* initially bare Si(100), with buckled dimers (p(2×2)), after adding 8.5 F per nm², one impact of a neutral 25 eV Ar atom, incident along the normal, on a line that passes 0.78 Å from F 1.4 Å above the top and 0.24 Å from Si 0.1 Å below the top, slab at 0 K, depths below the host's highest atom, negative above it: r2SCAN molecular dynamics (remark: one trajectory, not a mean) potential energy change at 1.2 fs -0.01 eV, potential energy change at 7.1 fs 0.13 eV, potential energy change at 13 fs 1.59 eV, potential energy change at 20.4 fs 7.37 eV, potential energy change at 29.6 fs 2.70 eV, potential energy change at 41.1 fs 6.84 eV
* Zn-doped Σ13 (431)[-111] symmetric tilt grain boundary of bcc Mo, substitutional (Mo replaced), solute loading 0.99 atoms per nm²: r2SCAN nearest-neighbour Zn–Mo spacing (minimum) 2.52 Å, net Bader charge of the Zn solute atom -0.40 e, change in grain boundary normal expansion with respect to the clean boundary -0.03 Å
* V_O with 2 added H near the a-ZrO2/a-Al2O3 interface, 0.1 Å into the a-Al2O3 from interface 1: r2SCAN (remark: one site in one model; a metastable level in HSE06; the same calculation in HSE06 missed its lab check) thermodynamic charge-state transition energy (+1/0) measured from the valence band top of amorphous ZrO2 1.90 eV
* amorphous indium zinc oxide with an atomic In:Zn ratio of 1:1, O atom (bonded to 2 In and 2 Zn at 1.98 to 2.12 Å), defect-free, melt-quenched sample 5: r2SCAN with semicore states (remark: such values missed their lab check; a learned potential made the glass) C_Q (e²qQ/h) of ¹⁷O 3.33 MHz